Simulation summary

Within r²SCAN+rVV10+SOC, a substitutional Ga impurity at the Pt site (site 1 of 3) in Al9CuNi2Pt3 [P3m1] (on 1 of 9 sublattice sites) is found to have a near-Fermi-level density of states (DOS, window half-width ≈ 0.4 eV) of 0.189 states/eV per atom.
TiHf5N6 [R32] was studied in PBEsol, where its near-Fermi-level density of states (DOS, window half-width ≈ 0.4 eV) equals 0.275 states/eV per atom.
Ir4CuAl3 [Fmmm] was studied in HISS (remark: doubtful), where its near-Fermi-level density of states (DOS, window half-width ≈ 0.4 eV) equals 0.200 states/eV per atom.
A substitutional W impurity at the Ta site in PdTa2S6 [C2/m] (on 1 of 6 sublattice sites) was studied in vdW-DF-cx, where its near-Fermi-level density of states (DOS, window half-width ≈ 0.4 eV) equals 0.174 states/eV per atom.
Mn10FeCoNi8 [I4/m] was studied in r2SCAN, where its near-Fermi-level density of states (DOS, window half-width ≈ 0.4 eV) equals 0.345 states/eV per atom, its DOS spin polarization near EF equals 28.51 %, its largest on-site spin moment equals 3.783 μB and its Mn5FeNi4–Mn5CoNi4 mixing energy (P4/m endmembers as reference) equals 5.911 meV/atom.
A neutral Mn-on-Zn antisite in TaMn4Zn [F-43m] (24-atom cell) was studied in HSE06 (remark: doubtful), where its near-Fermi-level density of states (DOS, window half-width ≈ 0.4 eV) equals 0.500 states/eV per atom and its total spin magnetic moment of the cell equals 39.39 μB.
A substitutional As impurity at the Sn site (site 4 of 6) in Sn3InCuAu [P3m1] (on 1 of 18 sublattice sites) was studied in HSE06, where its near-Fermi-level density of states (DOS, window half-width ≈ 0.4 eV) equals 0.341 states/eV per atom.
Within r²SCAN+rVV10, Sn substituting for Ge in Cu2Sb-type MnAlGe [P4/nmm] (1 in 8) is found to have a near-Fermi-level density of states (DOS, window half-width ≈ 0.4 eV) of 0.357 states/eV per atom, a DOS spin polarization near EF of 27.69 %, a total spin magnetic moment of the cell of 19.05 μB and a largest on-site spin moment of 2.715 μB.
A neutral La vacancy in Pd6ScLa [P4/mmm] (32-atom supercell) was studied in HISS, where its near-Fermi-level density of states (DOS, window half-width ≈ 0.4 eV) equals 0.242 states/eV per atom.
Within HSE06, a neutral Al vacancy in Al2AuTi [P4/mmm] (32-atom supercell) is found to have a near-Fermi-level density of states (DOS, window half-width ≈ 0.4 eV) of 0.403 states/eV per atom.
Within r2SCAN, a substitutional Al impurity at the Mg site (site 1 of 3) in Ga2Mg6Sr [P4/mmm] (on 1 of 24 sublattice sites) is found to have a near-Fermi-level density of states (DOS, window half-width ≈ 0.4 eV) of 0.361 states/eV per atom.
A substitutional O impurity at the N site in CaSr4B3N6 [Im-3m] (on 1 of 12 sublattice sites) was studied in vdW-DF-cx, where its near-Fermi-level density of states (DOS, window half-width ≈ 0.4 eV) equals 0.149 states/eV per atom.
Within r²SCAN+SOC, a substitutional Bi impurity at the Mo site (site 1 of 3) in VMo3S3Te5 [P1] (on 1 of 6 sublattice sites) is found to have a near-Fermi-level density of states (DOS, window half-width ≈ 0.4 eV) of 0.472 states/eV per atom.
A neutral Ca-on-Bi antisite in Bi2RuCaO8 [P2/m] (24-atom supercell) was studied in PBEsol, where its near-Fermi-level density of states (DOS, window half-width ≈ 0.4 eV) equals 0.358 states/eV per atom.
Within HSE06, a substitutional Mo impurity at the Au site in B11 AuTi [P4/nmm] (on 1 of 16 sublattice sites) is found to have a near-Fermi-level density of states (DOS, window half-width ≈ 0.4 eV) of 0.403 states/eV per atom.
A substitutional Pb impurity at the Sn site (7-fold site) in Sn4Pt3 [R-3m] (Pb doping level: 25%) was studied in AM05, where its near-Fermi-level density of states (DOS, window half-width ≈ 0.4 eV) equals 0.358 states/eV per atom.
Within r2SCAN, a neutral O vacancy (next to 2 Bi) in Bi3ScBa4O12 [Im-3m] (40-atom supercell) is found to have a near-Fermi-level density of states (DOS, window half-width ≈ 0.4 eV) of 0.068 states/eV per atom.
A substitutional Pb impurity at the Sn site (site 3 of 3) in BiSn5Se6 [C2/m] (on 1 of 20 sublattice sites) was studied in r2SCAN (remark: doubtful: the cells may differ in a second way, such as a distortion that only some of them made, so their differences needn't come from the stated change), where its near-Fermi-level density of states (DOS, window half-width ≈ 0.4 eV) equals 0.329 states/eV per atom.
Within AM05, Cu7Ag [Cmmm] is found to have a near-Fermi-level density of states (DOS, window half-width ≈ 0.4 eV) of 0.294 states/eV per atom.
A substitutional Ru impurity at the Cu site in CuSr2O3 [Immm] (on 1 of 5 sublattice sites) was studied in PBEsol (remark: doubtful: two programs disagree under PBEsol), where its near-Fermi-level density of states (DOS, window half-width ≈ 0.4 eV) equals 0.217 states/eV per atom, its DOS spin polarization near EF equals -34.74 %, its total spin magnetic moment of the cell equals 2.999 μB and its largest on-site spin moment equals 1.456 μB.
A substitutional In impurity at the Pd site in Ga6PdBa [P4/mmm] (on 1 of 4 sublattice sites) was studied in PBEsol, where its near-Fermi-level density of states (DOS, window half-width ≈ 0.4 eV) equals 0.305 states/eV per atom.
Within r²SCAN-L, ZnPtSr [Pnma] is found to have a near-Fermi-level density of states (DOS, window half-width ≈ 0.4 eV) of 0.346 states/eV per atom.
A substitutional Al impurity at the Ga site in GaB4P5 [R3m] (on 1 of 4 sublattice sites) was studied in MVS, where its near-Fermi-level density of states (DOS, window half-width ≈ 0.4 eV) equals 0.058 states/eV per atom.
Within r2SCAN, a neutral Pd vacancy (site 4 of 4) in Ti2VPd9 [P4/mmm] (48-atom cell) is found to have a near-Fermi-level density of states (DOS, window half-width ≈ 0.4 eV) of 0.437 states/eV per atom and a DOS spin polarization near EF of 42.02 %.